Calculated properties

Formula; System; Method; Remark; C_Q(¹⁷O) [MHz]
amorphous InGaZnO4 of low density (5.24 g/cm³); O atom (bonded to 1 In and 2 Ga at 1.85 to 2.30 Å), defect-free, quenched sample 8; r2SCAN with semicore states; "such values missed their lab check; a learned potential made the glass"; 5.38